Simulation summary

crystal & system & method & remark & result \\
\hline
bulk AlSb (F-43m) in which Cd substitutes for 6.25% of the Al (N_Cd = 1.1×10²¹ cm⁻³) & periodic array of neutral dopants, at the undoped r2SCAN+rVV10 lattice, no spin-orbit coupling & r2SCAN & the same calculation in HSE06 missed its lab check & optical mass m_opt of the pristine host in the rigid-band approximation (RBA) at equivalent hole doping 0.443 m_0; unscreened Drude plasma frequency of the pure host with equivalent rigid-band hole doping 1.83 eV \\
bare MgO(100) & F atom (bonded to Mg of the surface; one of 2 alike) of reacted NF3 (split into FN (on Mg and O) and 2 × F (on Mg)), coverage 0.71 per nm² & r²SCAN ΔSCF on r²SCAN+rVV10 geometries & not checked against measurements; other products may be lower; less sure, as electrons probably drifted into a level that the hole pulls down & F 1s core-level shift (CLS) from the line of F bound to N in gas-phase NF3 -7.93 eV; final-state contribution to the F 1s core-level shift relative to F bonded to N in gas-phase NF3 -2.22 eV \\